Simulation summary

formula & symmetry & functional & result \\
\hline
tetragonal Sr$_{2}$MgAu$_{4}$Al$_{3}$ & P$\bar{4}$m2, #115 & DFT (r2SCAN) & average volume of strontium atoms by Bader partitioning 19.1 Å³; average volume of magnesium atoms by Bader partitioning 7.0 Å³; average volume of gold atoms by Bader partitioning 35.2 Å³; average volume of aluminum atoms by Bader partitioning 10.9 Å³ \\
monoclinic Mo$_{2}$P$_{4}$O$_{15}$ & P2$_{1}$, #4 & r2SCAN+U & average volume of molybdenum atoms by Bader partitioning 9.9 Å³; average volume of phosphorus atoms by Bader partitioning 2.8 Å³; average volume of oxygen atoms by Bader partitioning 16.5 Å³ \\
orthorhombic BaSr$_{2}$F$_{8}$ & Immm, #71 & DFT (r2SCAN) & average volume of barium atoms by Bader partitioning 21.9 Å³; average volume of strontium atoms by Bader partitioning 15.8 Å³; average volume of fluorine atoms by Bader partitioning 13.5 Å³ \\
orthorhombic RbPSe$_{6}$ & Pca2$_{1}$, #29 & r2SCAN+rVV10 & average volume of rubidium atoms by Bader partitioning 28.2 Å³; average volume of phosphorus atoms by Bader partitioning 14.9 Å³; average volume of selenium atoms by Bader partitioning 31.2 Å³ \\
tetragonal K$_{2}$VPN$_{4}$ & I$\bar{4}$, #82 & DFT (r2SCAN) & average volume of potassium atoms by Bader partitioning 18.5 Å³; average volume of vanadium atoms by Bader partitioning 7.9 Å³; average volume of phosphorus atoms by Bader partitioning 3.5 Å³; average volume of nitrogen atoms by Bader partitioning 16.9 Å³ \\
YIrPdGe2 & I-4m2 & DFT (r2SCAN) & average volume of yttrium atoms by Bader partitioning 15.6 Å³; average volume of iridium atoms by Bader partitioning 21.9 Å³; average volume of palladium atoms by Bader partitioning 18.1 Å³; average volume of germanium atoms by Bader partitioning 16.8 Å³ \\
Ba2Au3Zn5 & Ibam & DFT (r2SCAN) & average volume of barium atoms by Bader partitioning 25.8 Å³; average volume of gold atoms by Bader partitioning 28.0 Å³; average volume of zinc atoms by Bader partitioning 17.7 Å³ \\
tetragonal Y$_{3}$MgPd$_{12}$ & P4/mmm, #123 & DFT (r2SCAN) & average volume of yttrium atoms by Bader partitioning 13.1 Å³; average volume of magnesium atoms by Bader partitioning 5.5 Å³; average volume of palladium atoms by Bader partitioning 18.5 Å³ \\